Calculated properties

Q: What does r²SCAN give for Mg replacing Si at the (112)[1-10] STGB in C11b MoSi2 (on an Si site in the boundary plane, one solute per 0.82 nm²) (remark: not checked against measurements; the solute relaxes over 1 Å off that site)?
A: The segregation energy from a substitutional site in bulk MoSi2 (negative if bound) is -0.50 eV.